Calculated properties

wurtzite-type AlN with lithium substituted on 12.5% and vanadium on 12.5% of the cation sites, fully relaxed, single Al36Li6V6N48 SQS
functional: HSE06 on r2SCAN+rVV10 geometries
remark: this method missed its lab check; a structure wasn't relaxed in its final electronic state; a structure has almost no gap, so the k-mesh may be too coarse
calculated electronic band gap (counting any defect levels): 0.75 eV

the reaction N2H4* → 2 NH2* on Ru(10-15) precovered with 5.9 C2H5 per nm², 1.35 nm² cell
functional: rev-vdW-DF2
remark: not checked against measurements; the layer has a lower arrangement that the search missed; the search may have missed a lower arrangement of the layer
reaction energy E_rxn, non-interacting separate adsorbates: -2.23 eV

gaseous ZnH(NHtBu), name: (tert-butylamido)hydridozinc
functional: binary-encounter-Bethe (BEB) theory on G0W0 levels//ωB97X-D3(BJ)
remark: this method missed its lab check
peak total electron-impact ionisation cross-section: 17.4 Å²

Ge on Si's site near the interface of SiO2 on Si0.75Ge0.25(001) strained to Si, 1.8 Å from interface 2 in a-SiO2, coordinated by 4 O
functional: TASK
remark: one site in one model; shallow levels aren't counted
charge state with the lowest formation energy at every Fermi level in the Si0.75Ge0.25 gap: 0.00 e

gas-phase dissociative ionization e⁻ + Mg(tBu)2 → Mg(tBu)⁺ + tBu + 2 e⁻
functional: B2GP-PLYP-D3(BJ)//ωB97X-D3(BJ)
remark: not checked against measurements
thermochemical onset at 0 K: 8.06 eV

NiSi (space group No. 62), Ga_{Si} center, isostructural with MnP, 96 atomic sites per supercell
functional: DFT-r2SCAN
q_Bader(Ga): 0.44 e
shortest gallium-nickel distance: 2.35 Å
number of nearest neighbors of the Ga atom: 8
relaxation volume: 2.4 Å³
minimum elastic dipole eigenvalue P_min: 1.7 eV
intermediate principal component of the force-dipole tensor: 2.4 eV

hydrolytic cleavage of the indium–nitrogen bond of the InN model compound In(OH)2(H2O)-NH2 by H3O⁺ in aqueous acid, 1 M etchant, +3 explicit H2O, hydrolytic cleavage
functional: ωB97M-V/SMD//B3LYP-D4
remark: this method missed its lab check; includes the metal's uptake of water; the metal may hold too few waters
ΔGRC relative to isolated reactants (T = 25 °C): -48.2 kJ/mol

isolated Al adatom at the A-type step (square microfacet) of Rh(111)
functional: transition-state theory on PBEsol
remark: the same calculation in r2SCAN+rVV10 missed its lab check on barriers
per-path rate constant for hopping along the foot of the step at 25 °C: 450 s⁻¹
per-path rate constant for hopping along the foot of the step at 100 °C: 50000 s⁻¹
per-path rate constant for hopping along the foot of the step at 250 °C: 1.1e+07 s⁻¹
per-path rate constant for hopping along the foot of the step at 400 °C: 2.1e+08 s⁻¹

abstraction Nb(CH3)3Cl2(g) + CH3(g) → Nb(CH3)3Cl(g) + CH3Cl(g)
functional: ωB97X-D3(BJ)
change in entropy from reactants to products at 298 K and 1 bar: 37.1 J/(mol K)
change in zero-point energy on reaction: 9.4 kJ/mol

Ge, P_{Ge}–Bi_{Ge} pair, M_tot = 1 μ_B at q = +1, M_tot = 0 μ_B at q = 0
functional: DD-r2SCAN
remark: one charge is never the lowest (negative U); it has rearranged away from the named sites; one vibration describes it poorly; from an extrapolated curve; such values missed their lab check
Huang–Rhys factor S for relaxation in charge state +1 from the geometry of charge state 0: 42
Huang–Rhys factor S for relaxation in charge state 0 from the geometry of charge state +1: 27

SiO2 (space group No. 92), α-cristobalite structure, tension along [110] under uniaxial stress
functional: DFT-r2SCAN
remark: the structure may change to another form before the highest stress; past the first instability in r2SCAN
σ_true (tension, ε = 22.5%): 20.2 GPa
σ_true (tension, ε = 25%): 24.0 GPa
σ_true (tension, ε = 27.5%): 28.1 GPa
σ_true (tension, ε = 30%): 32.2 GPa
σ_true (tension, ε = 32.5%): 36.5 GPa
σ_true (tension, ε = 35%): 40.8 GPa

adsorbate-free Co(0001), I atom (bonded to 3 Co of the surface) of reacted HI (split into I (on Co) and H (on Co)), adsorbed at a surface density of 1.19 × 10¹⁴ per cm²
functional: RPBE ΔSCF on r2SCAN+rVV10 geometries
remark: not checked against measurements; other products may be lower
I 3d5/2 BE shift (after adding the work function of the surface without adsorbates, reference: I attached to H in HI vapor): -3.12 eV

Hf0.5Zr0.5O2 (polar orthorhombic Pca2₁) doped with Zn on 3.12% of the cation sublattice and charge-balanced by vacancies on 1.56% of O sites, (111) layer under equibiaxial strain of +2%, one Zr16Hf15ZnO63 special quasi-random cell, domain-wall-free polarization reversal through the tetragonal phase
functional: r2SCAN+rVV10
remark: the tetragonal structure is distorted
transition-state cell volume normalised by the number of cation sites: 34.10 Å³
calculated electronic band gap (at the transition state): 4.31 eV

non-crystalline Ga-Zn oxide of metal composition Ga:Zn = 2:1, O atom (bonded to 2 Ga and 1 Zn at 1.80 to 1.96 Å), non-defective cell, melt-quench realization 7
functional: r2SCAN with semicore states
remark: such values missed their lab check; a learned potential made the glass
C_Q(¹⁷O): 4.23 MHz

CH3OH on the Si-terminated ZrSi2(021) surface (axes c < a < b)
functional: r2SCAN+rVV10//rev-vdW-DF2
remark: the same calculation in rev-vdW-DF2 missed its lab check
chemisorption or physisorption energy (negative if bound): -0.80 eV
energy of formation from CH4(g), H2O(g) and H2(g): 0.48 eV

a-In–Ga–Zn–O with cation ratio In:Ga:Zn = 4:1:1, In atom (with a share of the trapped electrons; neighbours O at 2.08, 2.09, 2.15 and 2.22 Å; nearest metal In at 3.08 Å; 2.03 Å from the defect) at an O vacancy (charge 0; the missing O was bonded to 4 In; nearest metals In at 1.8 Å, In at 2.0 Å, In at 2.4 Å, In at 2.7 Å and In at 3.6 Å)
functional: LAK on r2SCAN geometries
remark: such values missed their lab check, which had only other elements; a learned potential made the glass; it may ionize in a larger cell
indium-115 quadrupolar coupling C_Q: 289 MHz
EFG asymmetry parameter η: 0.33

TiSi2 (space group No. 63), diffusion of interstitial iodine, in its stable configuration I displaces Si and occupies its site, along [001], where diffusion is fastest, HI and H2 partial pressures of 1 bar each, dilute limit assumed, compound formation neglected
functional: r2SCAN + harmonic transition-state theory
remark: not checked against measurements; the lowest interstitial has a host atom off its site, which may take a high barrier to reach; the small cell strains the interstitial, raising its energy; the small cell strains the saddle, raising its energy; a lower path may have been missed; reaching this path from the most stable site may cost more
base-10 logarithm of the permeability in atoms per meter per second at 100 °C: -134.7
base-10 logarithm of the permeability in atoms per meter per second at 400 °C: -67.4
base-10 logarithm of the permeability in atoms per meter per second at 800 °C: -36.1

zinc-blende InP (space group F-43m), N on P's site next to P on In's site, charge +1, spin 1/2, about C3v symmetry, nucleus: P with 3 P at 2.26 Å, part of the defect, 3.23 Å from the atom with the most spin
functional: r2SCAN on HSE06 geometries
remark: this charge is never the stable one
Voronoi atomic spin population ρ: 0.053 electrons

a-In–Ga–Zn–O with cation ratio In:Ga:Zn = 5:1:6, O atom (neighbours Zn at 2.01 Å (which has 4 O), In at 2.09 Å (4 O), In at 2.24 Å (5 O), In at 2.28 Å (6 O); 2.61 Å from the defect) at an O vacancy (charge 0; the missing O was bonded to 3 In and 1 Zn; nearest metals Zn at 1.6 Å, In at 2.1 Å, In at 2.3 Å, In at 2.8 Å and In at 2.9 Å)
functional: HSE06 on r2SCAN geometries
remark: such values missed their lab check; a learned potential made the glass
C_Q(¹⁷O): 3.18 MHz
EFG asymmetry parameter η: 0.83

MoF6 on Si-terminated tetragonal MoSi2(112) with 3.2 N(CH3)2 nm⁻² preadsorbed, A = 1.24 nm²
functional: RPBE//rev-vdW-DF2
remark: the same calculation in rev-vdW-DF2 missed its lab check on clean surfaces
chemisorption or physisorption energy (negative if bound): -1.50 eV

one H2S molecule on free-standing monolayer h-BN with a ten-atom hole (two fused rings) whose 8 rim atoms each carry one H, the relaxed defect's two sides differ, and one is called the upper, at the transition state for passing through
functional: r2SCAN+rVV10
height of its centre of mass above the sheet's mid-plane: 0.05 Å
lateral distance of the center of mass from the defect center: 0.27 Å
acute angle between the line from the molecule's S to the mean of its H and the sheet's normal: 35 degrees
Bader charge of the molecule: 0.00 e
d_min(H···H), molecule to sheet: 1.68 Å
shortest S(molecule)–H(sheet) distance: 2.47 Å

(10-10)-oriented LaCl3 surface, reaction La(OiPr)* + 2 Cl* → La vacancy + LaCl2(OiPr)(g) at a top La atom (originally bonded to 8 Cl), cell area 1.96 nm²
functional: rev-vdW-DF2//r2SCAN+rVV10
remark: not checked against measurements
E_des of the etch product: 4.51 eV

Ti5Si3 (space group No. 193), iron diffusion via vacancies, Ti-site substitutional–vacancy pair, vacancy also on the Ti site
functional: PBEsol on r2SCAN geometries
remark: the same calculation in r2SCAN missed its lab check; a lower path may be missing
extrinsic diffusion activation energy (fixed vacancy concentration): 2.67 eV

the reaction HI* → H* + I* on Mo(110) precovered with 1.1 PhMe per nm², 1.75 nm² cell
functional: RPBE//rev-vdW-DF2
Ea from the adsorbed reactant: 0.05 eV
reverse barrier height, Eb,rev, from products at infinite separation on the surface: 2.51 eV

fivefold-coordinated site on GaF3(01-12), reaction Ga* + 3 F* + 3 SiH4(g) → Ga vacancy + GaH3(g) + 3 SiH3F(g) at a top Ga atom (originally bonded to 5 F), cell area 2.01 nm²
functional: r2SCAN+rVV10
remark: this method missed its lab check on which materials etch
total reaction energy per atom removed: 3.24 eV

gaseous As(NH2)3, name: triaminoarsine
functional: G0W0@ωB97X-D3(BJ)//ωB97X-D3(BJ)
vertical ionization energy from occupied level 1 (counted from the HOMO, degenerate levels as one): 9.0 eV
vertical ionization energy from occupied level 2 (counted from the HOMO, degenerate levels as one): 9.4 eV
vertical ionization energy from occupied level 3 (counted from the HOMO, degenerate levels as one): 10.9 eV
vertical ionization energy from occupied level 4 (counted from the HOMO, degenerate levels as one): 11.6 eV
vertical ionization energy from occupied level 5 (counted from the HOMO, degenerate levels as one): 13.2 eV
vertical ionization energy from occupied level 6 (counted from the HOMO, degenerate levels as one): 14.2 eV

perovskite BaTiO3 with 2 Ba replaced by Sr and 2 Ti by Zr in a supercell of 8 formula units, one quasirandom supercell, relaxed to zero stress, Cm, pseudocubic axes chosen so that a ≤ b ≤ c
functional: r2SCAN+rVV10
remark: this method missed its lab check; the cell is polar, so this may be a frozen ferroelectric's response
a-axis soft-mode frequency: 203 1/cm
b-axis soft-mode frequency: 203 1/cm
soft-mode frequency along the c axis: 153 1/cm
relative weight of the soft mode in the phonon part of the permittivity (E ∥ a): 0.20
soft-mode fraction of the ionic dielectric constant along b: 0.20
relative weight of the soft mode in the phonon part of the permittivity (E ∥ c): 0.13

clean RuAl(110) surface, surface Ru atom (bonded to 6 Al and 4 Ru, and to Mg of the adsorbate; level with the adsorbate-free surface's top heavy atom; one of 2 alike) beside intact adsorbed MgCp2, adsorbed at a surface density of 1.00 × 10¹⁴ per cm²
functional: r2SCAN+rVV10
remark: partly dissociated, with a bond stretched by over 18%; at best metastable, as a reacted form is lower
Ru-Al bond length (min): 2.54 Å
largest bond length d(Ru–Al): 2.60 Å
minimum bond distance r_min(Ru–Ru): 2.83 Å
maximum Ru–Ru bond length: 3.14 Å
distance from surface Ru to the bonded Mg atom of the adsorbate: 2.69 Å

V2N (space group P-31m), Ti migration by the interstitial mechanism
functional: DFT-r2SCAN
remark: not checked against measurements; a lower path may be missing
activation energy for migration in three dimensions: 1.65 eV
highest saddle-point energy along the Ti diffusion path relative to bulk Ti: 6.34 eV
Em for the direct interstitial mechanism, solute never residing on a host site: 0.98 eV

hexagonal La2O3 (space group P-3m1), Ge on La's site, charge 0, spin 1/2, about C3v symmetry, nucleus: Ge with 4 O at 1.89 to 1.93 Å, part of the defect and with the most spin
functional: r2SCAN on HSE06 geometries
remark: this charge is never the stable one; the isotropic part lacks core polarization
a_iso(⁷³Ge): -688 MHz
⁷³Ge anisotropic hf coupling A_aniso (A∥ = A_iso + 2A_aniso): -12.2 MHz

Si40O40N18C10H14 model of amorphous SiOCN with 11 at.% hydrogen, reaction Si-C + HBr → Si-Br + H-C of one molecule with one Si-C bond, scission of a representative 1.84 Å bond, with 1 O and 3 C around the attacked silicon and 2 H and 2 Si around the leaving carbon, whose other bonds lie 105°, 109° and 114° from it
functional: r2SCAN+rVV10
remark: the glass is a bond-switching model; the highest of 2 saddles; a higher saddle may lie on the way
ZPE(TS) − ZPE(free gas) − ZPE(empty glass): 0.12 eV

bare wurtzite ZnO(10-10), recoil ejection of O from the surface, kick 25° from the outward normal at a random open azimuth to the O atom, which has 3 O-Zn bonds to the surface and is outermost, 1.34 nm² cell at 0 K, one trajectory after a recoil of 7.89 eV
functional: r2SCAN molecular dynamics
maximum restoring force on the O atom: 4.17 eV/Å
displacement of O along the outward surface normal at the maximum restoring force: 1.21 Å
angle between the flight direction and the surface normal as the O comes clear: 59 degrees
E∥ of O as it clears the surface: 1.07 eV
slab kinetic energy at the moment of O escape: 0.42 eV
maximum atomic displacement in the slab as the O atom clears the surface: 0.46 Å